DFT results

At the DFT-PBEsol level, Mg$_{4}$ZnCd$_{3}$Te$_{8}$ in R3m, no. 160 shows a bulk modulus of 39 GPa.
According to PET-MAD-S 1.6+D3(BJ) (machine-learned potential), Mo$_{4}$S$_{5}$Te$_{3}$ in Pm, no. 6 has a bulk modulus of 45 GPa.
At the PET-OMat-S (machine-learned potential) level, Fe$_{2}$Te$_{3}$Se in Pm, no. 6 shows a bulk modulus of 107 GPa.
According to MACE-MPA-0 (machine-learned potential), Hf$_{5}$ZrN$_{6}$ in C2/m, no. 12 has a bulk modulus of 274 GPa.
At the DFT-PBE level, MgCdIn$_{4}$O$_{8}$ in F$\bar{4}$3m, no. 216 shows a bulk modulus of 128 GPa.
At the SevenNet-l3i5 (machine-learned potential) level, Cs$_{2}$CdF$_{4}$ in I4/mmm, no. 139 shows a bulk modulus of 31 GPa.
According to PET-MAD-S 1.6 (machine-learned potential), In$_{2}$TeS in Pmn2$_{1}$, no. 31 has a bulk modulus of 26 GPa.
According to DFT (LDA), CdPb$_{2}$Cl$_{6}$ in P$\bar{3}$1m, no. 162 has a bulk modulus of 50 GPa.
At the PET-OMat-S (machine-learned potential) level, ZrCuSn2 in P4/nmm shows a bulk modulus of 92 GPa.
At the r2SCAN+D3(BJ) level, Li$_{3}$Mg$_{5}$ in Im$\bar{3}$m, no. 229 shows a bulk modulus of 32 GPa.
At the DFT-PBEsol level, Cd2TeSe in P-4m2 shows a bulk modulus of 47 GPa.
At the PET-MAD-S 1.6 (machine-learned potential) level, Hf$_{2}$Te$_{2}$H$_{3}$F in Fmmm, no. 69 shows a bulk modulus of 59 GPa.